Simulation summary

diamond-cubic germanium (Fd-3m), F–vacancy complex (F_{i}–V_{Ge}), at the measured lattice, charge -1, spin 1, about Cs symmetry, nucleus: Ge with 4 Ge at 2.45 Å, 2.45 Å from the atom with the most spin, mean of 2 alike by HSE (remark: the ground state is unsure; probably depends on the cell's size; the isotropic part lacks core polarization) -> principal HFCC A(⁷³Ge), smallest in magnitude -4.19 MHz, germanium-73 hyperfine tensor eigenvalue with the middle absolute value -4.60 MHz, germanium-73 hyperfine interaction along the principal axis of strongest coupling -7.84 MHz
zinc-blende SiGe, substitutional Ir on the Si site (Ir_{Si}), an ordered alloy, charge 0, spin 1/2, about C3v symmetry, nucleus: Ge with 4 Si at 2.40 Å, 5.99 Å from the atom with the most spin, mean of 3 alike by HSE (remark: the isotropic part lacks core polarization) -> principal HFCC A(⁷³Ge), smallest in magnitude -7.46 MHz, germanium-73 hyperfine tensor eigenvalue with the middle absolute value -7.63 MHz, germanium-73 hyperfine interaction along the principal axis of strongest coupling -11.5 MHz